RbBr₃ (P2₁, no. 4) by DFT-r2SCAN → cell volume per atom 37.5 A^3/atom
Y₂P (R3̄m, no. 166) by r2SCAN+rVV10 → net magnetic moment μ 0.00 Bohr magnetons per atom
NiMnSc2O6 (R3) by r2SCAN+U → max. atomic moment 2.57 μ_B, saturation magnetic polarisation Js 0.11 T, energy by which FM order is favored over the best competing order -5 meV per magnetic atom
beta-HgCrO₄ by DFT-r2SCAN → theoretical density 5.85 g cm⁻³, atomization energy per atom 3.87 eV per atom [experimental value: HgCrO4 (monoclinic): density = 6.06 g/cm³ (298 K)]
CuAu-ordered CuGaS₂ by DFT-r2SCAN → ΔHf -0.70 eV per atom
antiperovskite SrPt₃P by DFT-r2SCAN → cell volume per atom 18.4 A^3/atom
TaO₂I (Cmcm, no. 63) by r2SCAN+rVV10 (remark: without LO-TO splitting) → top zone-centre optical mode 650 cm⁻¹
B2 LaZn by DFT-r2SCAN → net magnetic moment μ 0.00 Bohr magnetons per atom
AcIF2 (R-3m) by DFT-PBEsol → theoretical density 6.82 g cm⁻³
Mg₅Rh₆As₆ (Im3̄m, no. 229) by DFT-r2SCAN → cell volume per atom 16.3 A^3/atom
BaMgAsH (P3m1, no. 156) by DFT-r2SCAN → highest electromechanical coupling k² of a plate in the thickness-longitudinal mode 14.4 %, highest effective piezoelectric coefficient d33 along any direction 27.0 pC/N, largest e33 over all crystal orientations 1.05 C m⁻², maximum e31,f 0.89 C m⁻², max. g33 over all orientations 157.3 mV m/N, highest thin-film figure of merit for energy harvesting (e31,f²/ε) 6.6 GPa
HfZrB2 (Amm2) by DFT-r2SCAN → theoretical density 9.13 g cm⁻³, atomization energy per atom 6.86 eV per atom, density of states at the Fermi level 0.55 per eV per atom